DFT results

| Formula | Case | Theory | Remark | ΔE_r for forming the adsorbed products from the non-interacting reactants [eV] | ΔE_rxn (separated reactants → separated products) [eV] |
|---|---|---|---|---|---|
| OH-terminated amorphous SiO2 (4.1 OH nm⁻²) | reaction O-H* + Ta(NtBu)(NMe2)3 → O-Ta(NtBu)(NMe2)2* + HNMe2 (Ta(NtBu)(NMe2)3 = (tert-butylimido)tris(dimethylamido)tantalum) at a full inhibitor layer of (dimethylamino)trimethylsilane (bound by SiMe3(NMe2) + H* → SiC3H9* + C2H7N; 2.8 per nm²), less one molecule per cell,, in-plane cell area 1.45 nm² | optB88-vdW//r2SCAN+rVV10 | not checked against measurements; one patch of a glass that a learned potential made; the slab has a lower form | -1.88 | -1.08 |